A C atom (in C4H12NSi; bonded to 2 H, N and C; one of 2 alike) of the adsorbed product of the step O-H* + SiH2(NEt2)2 → O-SiH2(NEt2)* + HNEt2 on hydroxylated m-HfO2(-111) slab with 2.3 singly coordinated and 2.3 bridge-bonded OH groups per nm² of surface (surface coverage 0.76 nm⁻²) was studied in r2SCAN+rVV10 (remark: the product may have lower forms), where its bond length d(C-H) equals 1.09 Å, its bond length d(C-N) equals 1.51 Å, its interatomic distance between bonded C atoms equals 1.52 Å and its height h above the top non-H atom of the adsorbate-free slab equals 1.2 Å. Within r2SCAN+rVV10, a C atom (bonded to 3 H and O; one of 4 alike) of intact adsorbed Hf(OMe)4 on amorphous SiO2 with 4.1 F per nm² (coverage 0.69 per nm²) (remark: one small patch, and a learned potential made the glass; the surface is metastable, as it has a lower form; at best metastable, as a reacted form is lower) is found to have a bond length d(C-H) of 1.09 Å, a bond length d(C-O) of 1.40 Å and a height h above the top non-H atom of the adsorbate-free slab of 1.5 Å. Within r2SCAN+rVV10, a C atom (bonded to 3 H and C; one of 8 alike) of intact adsorbed Ti(OiPr)4 on bare Mo(110) (coverage 0.65 per nm²) is found to have a bond length d(C-H) of 1.09 Å, an interatomic distance between bonded C atoms of 1.51 Å and a height h above the top non-H atom of the adsorbate-free slab of 3.7 Å. Within r2SCAN+rVV10, a C atom (bonded to H and 2 C, and to Ta of the surface; one of 2 alike) of intact adsorbed HfCp(NMe2)3 on pristine Ta(110) (surface coverage 0.81 nm⁻²) (remark: partly dissociated, with a bond stretched by over 18%) is found to have a bond length d(C-H) of 1.09 Å, a d_min(C–C) of 1.44 Å, a maximum C–C bond length of 1.49 Å, a C(adsorbate)-Ta(surface) bond distance of 2.28 Å and a height h above the top non-H atom of the adsorbate-free slab of 2.1 Å. A C atom (in CH3In; bonded to 3 H and In) of reacted InMe3 (split into CH3In (on N) and 2 × CH3 (on Si)) on bare β-Si3N4 (10-10) surface (surface coverage 0.76 nm⁻²) was studied in r2SCAN+rVV10 (remark: other products may be lower), where its bond length d(C-H) equals 1.09 Å, its bond length d(C-In) equals 2.12 Å and its height h above the top non-H atom of the adsorbate-free slab equals 3.6 Å. A C atom (in C9H21O3Ti; bonded to 3 H and C; one of 6 alike) of the adsorbed product of the step O-H* + Ti(OiPr)4 → O-Ti(OiPr)3* + iPrOH on Ge(100)-(2×1) slab with one OH at the same end of every dimer in a row and one H at the opposite end (surface coverage 0.78 nm⁻²) was studied in r2SCAN+rVV10 (remark: the product may have lower forms), where its bond length d(C-H) equals 1.09 Å, its interatomic distance between bonded C atoms equals 1.52 Å and its height h above the top non-H atom of the adsorbate-free slab equals 2.6 Å. A C atom (bonded to H, 2 C and La; one of 15 alike) of intact adsorbed LaCp3 on pristine Cu(111) (surface coverage 1.14 nm⁻²) was studied in r2SCAN+rVV10 (remark: at best metastable, as a reacted form is lower), where its bond length d(C-H) equals 1.08 Å, its d_min(C–C) equals 1.40 Å, its maximum C–C bond length equals 1.42 Å, its bond length d(C-La) equals 2.94 Å and its height h above the top non-H atom of the adsorbate-free slab equals 3.3 Å. A C atom (bonded to H and 2 C) of intact adsorbed acetylacetone (enol) on clean anatase TiO2(101) surface (surface coverage 0.86 nm⁻²) was studied in r2SCAN+rVV10, where its bond length d(C-H) equals 1.08 Å, its d_min(C–C) equals 1.38 Å, its maximum C–C bond length equals 1.42 Å and its height h above the top non-H atom of the adsorbate-free slab equals 2.8 Å.